Simulation summary

Within r2SCAN meta-GGA, orthorhombic CePt4P2 (space group Pnma, No. 62) is found to have a largest spin magnetic moment in an atom-centered sphere of 0.87 μB and an altermagnetic stabilisation energy, min E_other − min E_AM of -0.3 meV per magnetic atom.
Within r2SCAN+U, trigonal NaZnMoF6 (space group P-31c, No. 163) is found to have a largest spin magnetic moment in an atom-centered sphere of 1.76 μB.
tetragonal Cm2PoO2 (space group I4/mmm, No. 139) was studied in r2SCAN meta-GGA, where its largest spin magnetic moment in an atom-centered sphere equals 6.36 μB.
Within r2SCAN meta-GGA, cubic LaFe4Sb12 (space group Im-3, No. 204) is found to have a largest spin magnetic moment in an atom-centered sphere of 1.13 μB and an altermagnetic stabilisation energy, min E_other − min E_AM of -15 meV per magnetic atom.
monoclinic K3Sr2RuO6 (space group C2/m, No. 12) was studied in r2SCAN meta-GGA, where its largest spin magnetic moment in an atom-centered sphere equals 1.67 μB.
Within r2SCAN meta-GGA, tetragonal TiFeRh2 (space group P4/mmm, No. 123) is found to have a largest spin magnetic moment in an atom-centered sphere of 3.21 μB.
Within r2SCAN meta-GGA, BaCaGdSbO6 (space group C2/c) is found to have a largest spin magnetic moment in an atom-centered sphere of 6.82 μB, a mean spin splitting ⟨ΔE_s⟩ of the filled bands (topmost 1 eV) of 0.024 eV, a splitting between spin-up and spin-down bands averaged over the bottom 1 eV of empty states of 0.010 eV and an altermagnetic stabilisation energy, min E_other − min E_AM of 0.0 meV per magnetic atom.
monoclinic MnVO4 (space group C2/m, No. 12) was studied in r2SCAN+U, where its largest spin magnetic moment in an atom-centered sphere equals 3.29 μB.
Within r2SCAN+U, monoclinic SrFe(PO4)F2 (space group P21/c, No. 14) is found to have a largest spin magnetic moment in an atom-centered sphere of 4.06 μB and an altermagnetic stabilisation energy, min E_other − min E_AM of -1.1 meV per magnetic atom.
tetragonal Zr2MnB2 (space group P4/mbm, No. 127) was studied in r2SCAN meta-GGA, where its largest spin magnetic moment in an atom-centered sphere equals 3.09 μB and its altermagnetic stabilisation energy, min E_other − min E_AM equals -111 meV per magnetic atom.
Within r2SCAN+U, cubic NaCu6InO8 (space group Pm-3, No. 200) is found to have a largest spin magnetic moment in an atom-centered sphere of 0.60 μB.
Within r2SCAN meta-GGA, Co2HfIn (space group Fm-3m) is found to have a largest spin magnetic moment in an atom-centered sphere of 1.38 μB.
Within r2SCAN meta-GGA, monoclinic CrCmOTe2 (space group C2/m, No. 12) is found to have a largest spin magnetic moment in an atom-centered sphere of 6.39 μB.
Within r2SCAN+U, monoclinic PbMn(PO4)2 (space group C2/m, No. 12) is found to have a largest spin magnetic moment in an atom-centered sphere of 2.54 μB.
Within r2SCAN+U+rVV10, KCo2Cl6 (space group C2/c) is found to have a largest spin magnetic moment in an atom-centered sphere of 2.65 μB and an altermagnetic stabilisation energy, min E_other − min E_AM of -1.0 meV per magnetic atom.
Within r2SCAN meta-GGA, monoclinic Nb2FeGe2 (space group C2/m, No. 12) is found to have a largest spin magnetic moment in an atom-centered sphere of 1.95 μB.